Simulation summary

When polar orthorhombic (Pca21) ZrO2 ((001) film at -3% biaxial strain) is calculated with r2SCAN+rVV10, the mean Bader charge of Zr is 2.68 e and the mean Bader charge of O is -1.34 e.

We ran r2SCAN+rVV10 on monoclinic (P21/c) ZrO2 with S on 3.12% of the anion sites (stress-free, Zr32O62S2 cell) and found that its mean Bader charge of Zr is 2.67 e, its mean Bader charge of O is -1.34 e and its mean Bader charge of S is -1.13 e.